First-principles data

formula & symmetry & functional & minimum first-shell distance around Pd [Å] & longest center-to-vertex distance in the Pd coordination polyhedron [Å] \\
\hline
CoPd₃Ni₂ & C2/m, monoclinic & DFT (LDA) & 2.544 & 2.629 \\
Pd₃Ni₅ & Pm, monoclinic & DFT-PBEsol & 2.537 & 2.783 \\
PdNi₇ & P2/m, monoclinic & DFT-PBEsol & 2.494 & 2.556 \\
CrPdOSe & Pm & DFT (LDA) & 2.039 & 2.039 \\